First-principles data

crystal & symmetry & system & method & result \\
\hline
HfTi5C3N3 & Pm & - & PET-OMat-S (machine-learned potential) & compression modulus 252 GPa \\
LaAl3C3 & P6_3/mmc & under biaxial strain of +1.2% in the (0001) plane & SevenNet-0 (machine-learned potential) & strain energy per atom 3.268 meV/atom; average in-plane normal stress (+ tensile, − compressive) 3.197 GPa \\
Ta2N2PI & Pc & - & PBEsol & D(E) averaged from about 0.4 eV below to about 0.4 eV above EF 0.391 states/eV per atom \\
Mo3Co & P4/mmm & - & PBEsol & mean atomic volume 14.2 Å³ per atom \\